DFT results

Co in Fd-3m, (001) surface, 5.9 Å film by DFT (PBE) => work function 4.0 eV; vs observed: Co (P63/mmc): work function 4.97 eV (photoelectric)
CoAuSi2 in Pmc21 by DFT (PBE) => formation energy -0.2 eV per atom
ordered Ge0.5Si0.5C in R3m, neutral Ge vacancy defect, 28-atom simulation cell, with respect to the elemental phases by DFT (LDA) (remark: doubtful: it includes the strain energy of another functional's geometry) => formation energy 4.8 eV
CsMnI3 in P63/mmc, neutral Mn vacancy, 30-atom cell by hybrid DFT (HSE06) => calculated widest gap near the Fermi level 2.728 eV, calculated gap between filled and empty levels 0.711 eV, net spin moment of the cell 3 μB, largest spin moment on one atom 4.507 μB